Computed values

Li₃H₂F (space group #71) / PBE0-1/3+SOC / average volume per atom: 8 A^3/atom
V₃GaO₆ (space group #146) / PBEsol / average volume per atom: 10 A^3/atom
Sc₂AlGaN₄ (space group #12), -1.2% equibiaxial strain in (001) / r2SCAN / average volume per atom: 10 A^3/atom
Zn6HgS6Se (space group R3m) / PBEsol / average volume per atom: 20 A^3/atom